{"compound": "K2NbCl2Br4", "space_group": "C2/m", "method": "PBEsol", "remark": "without LO-TO splitting", "highest optical phonon frequency at Γ [1/cm]": 331}
{"compound": "SrNiCuSi", "space_group": "P-6m2", "method": "PBEsol", "remark": "without LO-TO splitting", "highest optical phonon frequency at Γ [1/cm]": 357}
{"compound": "Rb2SiH5F", "space_group": "I4mm", "method": "PBEsol", "remark": "without LO-TO splitting", "highest optical phonon frequency at Γ [1/cm]": 1775}
{"compound": "Zr2W2C3", "space_group": "R-3m", "method": "PBEsol", "remark": "without LO-TO splitting", "highest optical phonon frequency at Γ [1/cm]": 660}
{"compound": "Pt2AuSn4", "space_group": "R-3m", "method": "PET-OMat-S (machine-learned potential)", "remark": "without LO-TO splitting", "highest optical phonon frequency at Γ [1/cm]": 157}
{"compound": "Sc2SbSe", "space_group": "Pmmn", "method": "PET-MAD-S 1.6 (machine-learned potential)", "remark": "without LO-TO splitting", "highest optical phonon frequency at Γ [1/cm]": 281}
{"compound": "Ga2SSeTe", "space_group": "Cm", "method": "SevenNet-0+D3(BJ) (machine-learned potential)", "remark": "without LO-TO splitting", "highest optical phonon frequency at Γ [1/cm]": 292}
{"compound": "NaMn3O6", "space_group": "C2/m", "method": "PBEsol", "remark": "without LO-TO splitting", "highest optical phonon frequency at Γ [1/cm]": 640}